{"compound": "trigonal Ag2SrTe2", "space_group": "P-3m1", "method": "HSE06 hybrid DFT", "computed Eg [eV]": 1.72}
{"compound": "triclinic WMoNb2S6Se2", "space_group": "P1", "method": "GFN1-xTB (tight binding)", "computed Eg [eV]": 0.00}
{"compound": "IAtCl2", "space_group": "P-1", "system": "at 1.5 GPa", "method": "r²SCAN+D3(BJ)", "computed Eg [eV]": 0.43}
{"compound": "monoclinic C6H14Cl4CoP2", "space_group": "P21/c", "method": "r²SCAN+rVV10", "computed Eg [eV]": 2.13}